Calculated properties

Crystal & Theory & Remark & Activation barrier from the separately adsorbed reactants [eV] \\
\hline
the reaction MoO2(NH2)Br2* + H* → MoO2(NH2)Br* + HBr* on Mo/N-terminated β-Mo2N(001) & rev-vdW-DF2 & this method missed its lab check; a much lower path may exist; only an estimate, as no saddle converged & 1.80 \\